Computed values

compound  space group  method  magnetic anisotropy constant [MJ/m³]  magnetic anisotropy energy [meV per magnetic atom]  magnetic anisotropy field [T]  magnetic hardness parameter  bound on the energy product [kJ/m³]
Co2Ni2Pt5 intermetallic  No. 12  r2SCAN with spin–orbit coupling  3.03  0.58  10  2.59  113